harmonic transition-state theory on RPBE//rev-vdW-DF2 predicts that the reaction Rh(C2H4)2(acac)* → Rh(C2H4)(acac)* + C2H4* on Rh(111) precovered with 23.5 B per nm² (1.57 nm² cell, acac: acetylacetonate) (remark: the layer has a lower arrangement that the search missed; the surface itself rearranges; the search may have missed a lower arrangement of the layer; may be too fast, as any rise to the separated fragments isn't counted) has a log10 of the reactive sticking coefficient at 300 °C of -8.7.

harmonic transition-state theory on r2SCAN+rVV10//rev-vdW-DF2 predicts that the reaction Ru(dmbd)(CO)3* → Ru(CH3C(CH)C(CH2)CH3)(CO)3* + H* on Ru(10-15) precovered with 11.8 H per nm² (1.69 nm² cell, dmbd: 2,3-dimethylbutadiene) (remark: the same calculation in rev-vdW-DF2 missed its lab check on clean surfaces' barriers; may be too fast, as any rise to the separated fragments isn't counted) has a base-10 logarithm of the reaction probability per incident gas molecule at 300 °C, if not blocked by the layer of 0.0.

harmonic transition-state theory on optB88-vdW//rev-vdW-DF2 gives the surface reaction SiCl4_ad → SiCl3_ad + Cl_ad on Si-terminated MoSi2(112) (tetragonal phase) in the presence of 14.5 coadsorbed F per nm² (A = 1.24 nm²) (remark: the same calculation in rev-vdW-DF2 missed its lab check on clean surfaces' barriers; the layer has a lower arrangement that the search missed; the saddle has no imaginary mode on a rigid slab; the surface itself rearranges; may include a further rebuilding of the surface; the saddle is mainly another motion than the bond's breaking; may be too fast, as any rise to the separated fragments isn't counted) a base-10 logarithm of the reaction probability per incident gas molecule at 300 °C, if not blocked by the layer of -26.5.

harmonic transition-state theory on RPBE//rev-vdW-DF2 predicts that the elementary step AlH3(N(CH3)3)(ads) → AlH3(ads) + N(CH3)3(ads) on Mo(110) bearing a Cl precoverage of 8.0 nm⁻² (A = 1.12 nm²) (remark: the barrier may be too high, as the path starts above the reactants' lowest state; the layer rearranges into a higher form than its reference, and a lower one may exist; only an estimate, as no saddle converged; may be too fast, as any rise to the separated fragments isn't counted) has a base-10 logarithm of the reaction probability per incident gas molecule at 300 °C, if not blocked by the layer of -15.1.

harmonic transition-state theory on rev-vdW-DF2 gives the reaction AlH3(N(CH3)3)* → AlH2(N(CH3)3)* + H* on Al-terminated θ-CuAl2(001) precovered with 6.2 I per nm² (A = 1.46 nm²) (remark: this method missed its lab check on clean surfaces' barriers; any barrier to entering the layer is left out; may be too fast, as any rise to the separated fragments isn't counted) a base-10 logarithm of the reaction probability per incident gas molecule at 300 °C, if not blocked by the layer of -2.3.

harmonic transition-state theory on RPBE//rev-vdW-DF2 predicts that HCOOH* → COOH* + H* on Cp-precovered Ir(211) (1.6 Cp/nm²) (A = 1.82 nm²) (remark: any barrier to entering the layer is left out) has a base-10 logarithm of the reaction probability per incident gas molecule at 300 °C, if not blocked by the layer of -3.0.

harmonic transition-state theory on rev-vdW-DF2 predicts that Al(CH3)3(ads) → Al(CH3)2(ads) + CH3(ads) on the Al-terminated (110) surface of Al3Ti at a N(CH3)2 precoverage of 3.6 nm⁻² (A = 1.4 nm²) (remark: this method missed its lab check on clean surfaces' barriers; the layer rearranges into a higher form than its reference, and a lower one may exist; the barrier may be far too high, as the top wasn't joined to the reactant; no saddle, as the path falls straight to the products; further bonds break past the saddle) has a base-10 logarithm of the reaction probability per incident gas molecule at 300 °C, if not blocked by the layer of -11.1.

harmonic transition-state theory on RPBE//rev-vdW-DF2 predicts that SiCl4* dissociation to SiCl3* + Cl* on the (112) face of Si-terminated tetragonal WSi2 carrying 9.6 CO per nm² (A = 1.24 nm²) (remark: the layer has a lower arrangement that the search missed; the barrier may be too high, as the path starts above the reactants' lowest state; the surface itself rearranges; counts from the reactant's rearranged layer; the top may be too high, as its layer is in a higher form than the reactant's; the search may have missed a lower arrangement of the layer; may include a further rebuilding of the surface; the layer is metastable; the barrier may be too low, as DFT didn't follow the whole path; may be too fast, as any rise to the separated fragments isn't counted) has a base-10 logarithm of the reaction probability per incident gas molecule at 300 °C, if not blocked by the layer of -19.9.

harmonic transition-state theory on RPBE//rev-vdW-DF2 predicts that the reaction Ru(C6H6)(chd)* → Ru(cyclo[CCHCHCHCHCH])(chd)* + H* on Al-terminated RuAl(100) precovered with 1.2 chd per nm² (1.61 nm² cell, chd: 1,3-cyclohexadiene) (remark: the barrier may be too low, as DFT didn't follow the whole path; any barrier to entering the layer is left out; may be too fast, as any rise to the separated fragments isn't counted) has a base-10 logarithm of the reaction probability per incident gas molecule at 300 °C, if not blocked by the layer of -19.1.

harmonic transition-state theory on r2SCAN+rVV10//rev-vdW-DF2 gives the elementary step Al(C2H5)3* → Al(C2H5)2* + C2H5* on IrAl(110) (Al/Ir termination) precovered with 3.9 C2H5 per nm² (A = 1.02 nm²) (remark: the same calculation in rev-vdW-DF2 missed its lab check on clean surfaces' barriers; may be too fast, as any rise to the separated fragments isn't counted) a base-10 logarithm of the reaction probability per incident gas molecule at 300 °C, if not blocked by the layer of 0.0.

harmonic transition-state theory on optB88-vdW//rev-vdW-DF2 predicts that SiH3Cl* → SiH3* + Cl* on Ni/Si-terminated NiSi(111) with 2.6 preadsorbed PF3 per nm² (A = 1.16 nm²) (remark: the same calculation in rev-vdW-DF2 missed its lab check on clean surfaces' barriers; any barrier to entering the layer is left out) has a base-10 logarithm of the reaction probability per incident gas molecule at 300 °C, if not blocked by the layer of -5.4.

harmonic transition-state theory on RPBE//rev-vdW-DF2 predicts that the reaction SiCl4* → SiCl3* + Cl* on Si-terminated NbSi2(10-12) precovered with 9.1 Cl per nm² (1.53 nm² cell) (remark: the layer has a lower arrangement that the search missed; the barrier may be too high, as the path starts above the reactants' lowest state; the surface itself rearranges; counts from the reactant's rearranged layer; the top may be too high, as its layer is in a higher form than the reactant's; the search may have missed a lower arrangement of the layer; may include a further rebuilding of the surface; the barrier may be too low, as DFT didn't follow the whole path; may be too fast, as any rise to the separated fragments isn't counted) has a base-10 logarithm of the reaction probability per incident gas molecule at 300 °C, if not blocked by the layer of -30.3.

harmonic transition-state theory on optB88-vdW//rev-vdW-DF2 predicts that the reaction Ni(CH2CHCH2)(Cp)* → Ni(CH2CHCH2)* + (Cp)* on Ni-terminated δ-Ni2Si(100) (axes b < a < c) precovered with 1.9 CH2CHCH2 per nm² (A = 1.05 nm²) (remark: the same calculation in rev-vdW-DF2 missed its lab check on clean surfaces' barriers; the layer rearranges into a higher form than its reference, and a lower one may exist; may be too fast, as any rise to the separated fragments isn't counted) has a base-10 logarithm of the reaction probability per incident gas molecule at 300 °C, if not blocked by the layer of 0.0.

harmonic transition-state theory on rev-vdW-DF2 predicts that the dissociation of Al(iPr-AMD)(CH3)2* into Al(CH3)2* and iPr-AMD* on the Al/Ni-terminated NiAl(110) surface (iPr-amd: N,N'-diisopropylacetamidinate) (remark: this method missed its lab check on barriers) has a log10 of the reactive sticking coefficient at 300 °C of -1.7.

harmonic transition-state theory on r2SCAN+rVV10//rev-vdW-DF2 predicts that the reaction AlH(CH3)2* → AlH(CH3)* + CH3* on Al-terminated γ-TiAl(110) precovered with 8.8 Cl per nm² (A = 1.37 nm²) (remark: the same calculation in rev-vdW-DF2 missed its lab check on clean surfaces' barriers; the layer has a lower arrangement that the search missed; the surface itself rearranges; counts from the reactant's rearranged layer; the top may be too high, as its layer is in a higher form than the reactant's; the search may have missed a lower arrangement of the layer; may include a further rebuilding of the surface; the layer is metastable; the slab's lower magnetic state isn't used) has a base-10 logarithm of the reaction probability per incident gas molecule at 300 °C, if not blocked by the layer of 0.0.

harmonic transition-state theory on RPBE//rev-vdW-DF2 predicts that SiH3N(CH3)2(ads) → N(CH3)2(ads) + SiH3(ads) on the Si-terminated (111) surface of CoSi2 at a CO precoverage of 3.6 nm⁻² (A = 1.12 nm²) (remark: a lower path may have been missed; any barrier to entering the layer is left out; may be too fast, as any rise to the separated fragments isn't counted) has a base-10 logarithm of the reaction probability per incident gas molecule at 300 °C, if not blocked by the layer of -16.0.